{"compound": "amorphous SiO2 with 4.1 OH per nm²", "system": "reaction [C4H9O3P]H* + HfI4 → [C4H9O3P]HfI3* + HI at a full inhibitor layer of butylphosphonic acid (bound by BuPO3H2 + OH* → PC4H10O3* + H2O; 3.4 per nm²), 1.45 nm² cell", "method": "r2SCAN+rVV10", "remark": "one patch of a glass that a learned potential made; the slab has a lower form", "reacting H-I distance at the transition state [Å]": 1.79, "reacting Hf-O distance at the transition state [Å]": 2.17, "reacting O-H distance at the transition state [Å]": 1.36, "reacting Hf-I distance at the transition state [Å]": 3.64}